Calculated properties

- ordered AlTe0.75S0.25 [Pm-3m]: MS2 (remark: doubtful: it includes the strain energy of another functional's geometry) formation energy referenced to the Fm-3m phases of AlTe and AlS 48.27 meV per atom